Simulation summary

Formula, Space group, Case, Method, Remark, Result
4H-silicon carbide, -, "O at the C position (O_C), 4H polytype, charge +1, Cs symmetry, atom: the defect's O, with 3 Si as neighbours", HSE06 at r2SCAN's lattice, -, highest local vibrational mode (LVM) frequency with only this atom allowed to move 481 cm^-1
hexagonal germanium dioxide, -, "P-N pair (P_Ge–N_O), charge 0, C1 symmetry, atom: the defect's N, with 1 P and 1 Ge as neighbours", r2SCAN, -, highest local vibrational mode (LVM) frequency with only this atom allowed to move 1133 cm^-1; second-highest vibrational wavenumber from the single-atom partial Hessian (all other atoms frozen) 546 cm^-1; lowest principal Einstein frequency of the atom with the rest of the lattice held fixed 304 cm^-1
alpha-tin monoxide, -, "H-F pair (H_i–F_O), charge 0, C2 but nearly C2v symmetry, atom: the defect's H, with 2 Sn and 1 F as neighbours", r2SCAN, -, highest local vibrational mode (LVM) frequency with only this atom allowed to move 1418 cm^-1; second-highest vibrational wavenumber from the single-atom partial Hessian (all other atoms frozen) 786 cm^-1; lowest principal Einstein frequency of the atom with the rest of the lattice held fixed 615 cm^-1
germanium (Ge), -, "Si-C pair (Si_Ge–C_Ge), at the measured lattice, charge 0, C3v symmetry, atom: the defect's C, with 1 Si and 3 Ge as neighbours", r2SCAN, -, highest local vibrational mode (LVM) frequency with only this atom allowed to move 538 cm^-1; second-highest vibrational wavenumber from the single-atom partial Hessian (all other atoms frozen) 476 cm^-1; lowest principal Einstein frequency of the atom with the rest of the lattice held fixed 475 cm^-1
gallium nitride (GaN), -, "Be-B pair (Be_i–B_Ga), charge 0, C1 but nearly Cs symmetry, atom: the defect's Be, with 2 N, 1 B and 1 Ga as neighbours", r2SCAN, -, highest local vibrational mode (LVM) frequency with only this atom allowed to move 835 cm^-1; second-highest vibrational wavenumber from the single-atom partial Hessian (all other atoms frozen) 670 cm^-1; lowest principal Einstein frequency of the atom with the rest of the lattice held fixed 384 cm^-1
bixbyite scandium oxide, -, "N-Mg pair (N_O–Mg_Sc), charge 0, C1 symmetry, atom: the defect's N, with 1 O and 3 Sc as neighbours", r2SCAN, -, highest local vibrational mode (LVM) frequency with only this atom allowed to move 645 cm^-1; second-highest vibrational wavenumber from the single-atom partial Hessian (all other atoms frozen) 464 cm^-1; lowest principal Einstein frequency of the atom with the rest of the lattice held fixed 363 cm^-1
hexagonal lanthanum oxide, -, "Si-Al pair (Si_La–Al_La), charge -1, C1 symmetry, atom: the defect's Al, with 4 O as neighbours", r2SCAN, the structure may be metastable in r2SCAN, highest local vibrational mode (LVM) frequency with only this atom allowed to move 532 cm^-1; second-highest vibrational wavenumber from the single-atom partial Hessian (all other atoms frozen) 504 cm^-1; lowest principal Einstein frequency of the atom with the rest of the lattice held fixed 448 cm^-1
aluminum nitride (AlN), -, "O-Ga pair (O_N–Ga_Al), charge -1, C1 but nearly Cs symmetry, atom: the defect's O, with 3 Al as neighbours", PBEsol at r2SCAN's lattice, -, highest local vibrational mode (LVM) frequency with only this atom allowed to move 649 cm^-1
zinc-blende InP, F-43m, "Si on In's site next to a vacancy of P, charge +1, Cs symmetry, atom: the defect's Si, with 3 P as neighbours", r2SCAN, -, highest local vibrational mode (LVM) frequency with only this atom allowed to move 339 cm^-1; second-highest vibrational wavenumber from the single-atom partial Hessian (all other atoms frozen) 338 cm^-1; lowest principal Einstein frequency of the atom with the rest of the lattice held fixed 210 cm^-1
rutile titanium dioxide, P42/mnm, "H-Mg pair (H_i–Mg_Ti), charge -1, C1 symmetry, atom: the defect's H, with 1 O and 1 Ti as neighbours", r2SCAN, the perfect host has unstable modes in r2SCAN, highest local vibrational mode (LVM) frequency with only this atom allowed to move 3451 cm^-1; second-highest vibrational wavenumber from the single-atom partial Hessian (all other atoms frozen) 1029 cm^-1; lowest principal Einstein frequency of the atom with the rest of the lattice held fixed 688 cm^-1
cubic diamond (carbon), -, "S-S pair (S_C–S_C), charge +1, C2h symmetry, atom: one of the defect's two S, with 3 C and 1 S as neighbours", r2SCAN, -, highest local vibrational mode (LVM) frequency with only this atom allowed to move 864 cm^-1; second-highest vibrational wavenumber from the single-atom partial Hessian (all other atoms frozen) 541 cm^-1; lowest principal Einstein frequency of the atom with the rest of the lattice held fixed 528 cm^-1
magnesium oxide (MgO), -, "B-B pair (B_Mg–B_Mg), charge -1, C2v symmetry, atom: one of the defect's two B, with 2 O, 1 B and 1 Mg as neighbours", r2SCAN, -, highest local vibrational mode (LVM) frequency with only this atom allowed to move 1128 cm^-1; second-highest vibrational wavenumber from the single-atom partial Hessian (all other atoms frozen) 753 cm^-1; lowest principal Einstein frequency of the atom with the rest of the lattice held fixed 514 cm^-1
bixbyite indium oxide, Ia-3, "N-Ga pair (N_O–Ga_In), charge 0, C1 symmetry, atom: the defect's N, with 1 Ga, 3 In and 1 O as neighbours", HSE06 at r2SCAN's lattice, -, highest local vibrational mode (LVM) frequency with only this atom allowed to move 566 cm^-1
calcium fluoride (CaF2), Fm-3m, "H interstitial (H_i), charge +1, D2h symmetry, atom: the defect's H, with 2 F and 2 Ca as neighbours", r2SCAN, -, highest local vibrational mode (LVM) frequency with only this atom allowed to move 1647 cm^-1; second-highest vibrational wavenumber from the single-atom partial Hessian (all other atoms frozen) 1624 cm^-1; lowest principal Einstein frequency of the atom with the rest of the lattice held fixed 980 cm^-1
baddeleyite (zirconia), -, "O-Ge pair (O_i–Ge_Zr), charge +2, at a 3-fold site of O, C1 symmetry, atom: the defect's O with the shorter distance to its nearest O, with 1 O and 3 Zr as neighbours", r2SCAN, -, highest local vibrational mode (LVM) frequency with only this atom allowed to move 656 cm^-1; second-highest vibrational wavenumber from the single-atom partial Hessian (all other atoms frozen) 409 cm^-1; lowest principal Einstein frequency of the atom with the rest of the lattice held fixed 339 cm^-1
boron nitride (BN), F-43m, "vacancy-Si pair (V_B–Si_B), charge 0, Cs symmetry, atom: the defect's Si, with 4 N as neighbours", PBEsol at r2SCAN's lattice, -, highest local vibrational mode (LVM) frequency with only this atom allowed to move 705 cm^-1